orthorhombic KCuThS₃ in Cmcm was studied in r²SCAN, where its energy to give off solid S equals 1.45 eV per S atom and its mass that the first step gives off as S equals 3.7 %. orthorhombic BaY₂S₄ in Cmcm was studied in r2SCAN+rVV10 (remark: the crystal is unstable), where its energy to give off solid S equals 3.25 eV per S atom.